Simulation summary

Formula  Space group  Theory  net spin moment [μB per atom]
Cd₄Mg₂NaTe₈Y  P-3m1  r2SCAN  0.0
BaCCaN₂O₃Si  Cc  PBE0  0.0
MnV5O12  C2/m  r2SCAN+U  0.4
MnN₂Ti  I-42d  r2SCAN  0.0
PtIrTe2  R3m  r2SCAN+D4  0.0
Pd3BH  R3c  r2SCAN  0.0
Ge₂Lu₄O₁₂Zr  C2/m  HSE06  0.0
Si3H4  I-42d  r2SCAN  0.0
CuMgPt2O6  Cmmm  r2SCAN+U  0.0
L21 AlMnRh₂  -  r2SCAN  0.0
HgS₂Ta  P6₃/mmc  rev-vdW-DF2  0.0
Bi₃F₉O₆Y₄  Pc  r2SCAN  0.0
Mo₃Ta  P4/nmm  r2SCAN  0.0
AlPtSc  Pnma  r2SCAN  0.0
Ni₂S₆Zr₃  R3  r2SCAN+rVV10  0.0
BrGaHfN  Pmmn  r2SCAN+rVV10  0.0
O₅VY₂  Pnma  r2SCAN  0.0
TiNbRe2  Fm-3m  r2SCAN  0.0
HfAl2Ge  I4/mmm  r2SCAN  0.0
BaCs₁₂I₁₂Sn₅  P3m1  r2SCAN  0.0
LuMn₂PbTe₈  P4mm  r2SCAN+rVV10  0.0
NiPS  Pbcn  HSE06+D3  0.0
Y16O21N2  P1  HSE06  0.0
InNb₆Si  Pm-3  r2SCAN  0.0